DFT results

hexagonal AgHgGa$_2$O$_4$ (P$\bar{6}$m2, #187) by WC => density of states within about 0.4 eV of the Fermi level 0.260 states/eV per atom
cubic Nb$_6$InSn (Pm$\bar{3}$, #200), 1:1 superlattice by GGA-PBEsol (remark: doubtful: the average over energy may be far from the value at the Fermi level itself, and can even change the other way) => density of states within about 0.4 eV of the Fermi level 1.238 states/eV per atom
cubic Cr$_3$Sn (Pm$\bar{3}$n, #223) by r²SCAN => density of states within about 0.4 eV of the Fermi level 0.906 states/eV per atom
orthorhombic YSn (Cmcm, #63) by HSE => density of states within about 0.4 eV of the Fermi level 0.435 states/eV per atom
B2 NdHg by r²SCAN (remark: doubtful: the cells may be in different spin or electronic states, so their differences needn't come from the stated change) => density of states within about 0.4 eV of the Fermi level 2.615 states/eV per atom, spin polarisation near the Fermi level 76.93 %, largest spin moment on one atom 3.606 μB
HfTiFe4Al2 (P4/mmm), 1 + 1 superlattice by TASK (remark: doubtful) => density of states within about 0.4 eV of the Fermi level 0.836 states/eV per atom, spin polarisation near the Fermi level -47.42 %, largest spin moment on one atom 2.414 μB
CeSeCl (P4/nmm) by PBEsol+U => density of states within about 0.4 eV of the Fermi level 0.925 states/eV per atom, spin polarisation near the Fermi level 98.31 %, largest spin moment on one atom 0.965 μB
Ta2WTi (P4/mmm) by HSE => density of states within about 0.4 eV of the Fermi level 1.035 states/eV per atom, highest zone-centre vibration of the computed cell 229.0 cm⁻¹
tetragonal Ta$_4$MoWFe$_2$ (P4/mmm, #123), 1:1 superlattice by GGA-PBEsol => density of states within about 0.4 eV of the Fermi level 0.726 states/eV per atom, spin polarisation near the Fermi level 16.65 %, largest spin moment on one atom 0.877 μB, orbital moment of the most magnetic element 0.057 μB, shear modulus (Hill average) 83.36 GPa, Young's modulus (Hill average) 224.4 GPa
CdY3Al2 (P4/mmm) by r²SCAN => density of states within about 0.4 eV of the Fermi level 0.492 states/eV per atom
cubic PdAl$_2$ (Fm$\bar{3}$m, #225) by DFT-LDA => density of states within about 0.4 eV of the Fermi level 0.388 states/eV per atom
trigonal Ag$_4$PtAu (P$\bar{3}$m1, #164), 2:2 superlattice by GGA-PBEsol => density of states within about 0.4 eV of the Fermi level 0.312 states/eV per atom